We ran PBE on C<sub>4</sub>MoW<sub>3</sub> [Amm2, #38] (+2.25% [100] uniaxial strain) and found that its density of states within about 0.2 eV of the Fermi level is 0.171 states/eV per atom, its energy relative to the unstrained cell is 9.077 meV/atom and its uniaxial stress, positive in tension is 12.66 GPa.

We ran PBE+rVV10L on PAsO4 [Pnma] and found that its mean electron effective mass is 1.19 electron masses.